Simulation summary

Mg2Al5 [I4/mmm], +2.4% uniaxial strain along [110] by PET-OMAD-S (machine-learned potential) → volume 18 Å³/atom
YScInN3 [I4mm] by PBEsol → θD^el 589.1 K
gallium orthoniobate [Cmmm], +0.5% equibiaxial strain in (001) by PBE → lattice constant a 6.580 Å, lattice parameter b 6.834 Å, c 3.031 Å, ρ 5.523 g/cm3, average nearest-neighbour interatomic distance 1.995 Å, minimum distance from O to its nearest neighbors 1.992 Å
Ga2SeS [P-6m2] by PET-OMat-S+D3(BJ) (machine-learned potential) → lowest zone-center optical phonon frequency (negative if imaginary) 20.46 cm⁻¹
gallium monotelluride, 2D slab, in-plane εxx = εyy = +1.6% by PBE (remark: without LO-TO splitting) → top zone-centre optical mode 271 cm⁻¹
Ga2AlBN4 [P-6m2] by r2SCAN → computed lowest direct bandgap 1.828 eV
Na2LiS3 [Amm2], biaxially strained by +2% in the (001) plane, cell otherwise fixed by SevenNet-l3i5 (machine-learned potential) → E_strained − E_unstrained 2.806 meV atom⁻¹, mean in-plane stress σ∥ (positive = tensile) 1.020 GPa
K2MgH4 [I4/mmm], +3.6% equibiaxial strain in (001) by AM05 → static dielectric constant κ 10
Fe [Fm-3m], +3% biaxial strain in the (110) plane by PBEsol → computed bandgap 0.0 eV [expt.: unstrained Fe (phase not stated): band gap 0 eV (a metal, no gap)]
Sc2Al2As3N [I4/mmm] by MACE-MPA-0 (machine-learned potential) (remark: without LO-TO splitting) → top zone-centre optical mode 613 cm⁻¹
Co7PtPd6 [P4/mmm], at 12 GPa by PBEsol → relative volume variation -4.852 %
Hf4ZrC5 [I4/mmm], +1.5% equibiaxial strain in (001) by PBE → volume 13 Å³/atom